Simulation summary

Task: estimate the DD-r²SCANH result for CdZn3Se2Te2 [#6].
Answer: calculated band gap 1.80 eV

Task: estimate the PBEsol result for SrPt2Hg3 [#191].
Answer: lowest optical phonon at the zone centre (negative if imaginary) 20.22 cm⁻¹

Task: estimate the PBEsol+D3(BJ) result for BaCaPbBi [#47] (remark: doubtful: it includes the strain energy of another functional's geometry).
Answer: energy of formation -0.67 eV/atom

Q: What does PBEsol give for TaSe4 [P4/mcc] (remark: without LO-TO splitting)?
A: The top optical phonon is 229 cm-1.

Task: estimate the AM05 result for Rb2TlPO4 [I-42m] (remark: doubtful).
Answer: hole mass (harmonic mean over directions) 3.171 m_e

Q: What does BLYP give for InAl2BP4 [#160] (fixed InAl2BAs4 cell)?
A: The calculated band gap is 0.16 eV.

Q: What does PBEsol give for Cu3AuAl4 [#123] (fixed Rh3AuAl4 cell)?
A: The density of states within about 0.2 eV of the Fermi level is 0.293 states/eV per atom.

Task: estimate the HSE06 result for Sc2NiPd [#123].
Answer: elastic constant C33 184.8 GPa, elastic constant C44 43.32 GPa, Poisson's ratio (Hill average) 0.336, longitudinal speed of sound in a polycrystal 5.220 km/s, transverse speed of sound in a polycrystal 2.596 km/s and elastic Debye temperature 338.3 K

Q: What does r²SCAN give for IrPt3Rh4 [#166]?
A: The volume is 14.4 Å³/atom.

Task: estimate the M06-SX result for Ta4As3P5 [#1] (remark: doubtful: it includes the strain energy of another functional's geometry).
Answer: energy of mixing from TaAs2 and TaP2 in the C2/m structure 9.460 meV/atom

Q: What does MACE-MPA-0 (machine-learned potential) give for LuHBr2 [#194] (remark: doubtful: it includes the strain energy of another functional's geometry)?
A: The energy of formation is -1.66 eV/atom.

Task: estimate the rVV10 result for W3NbC2N2 [Pmm2].
Answer: volume 10.9 Å³/atom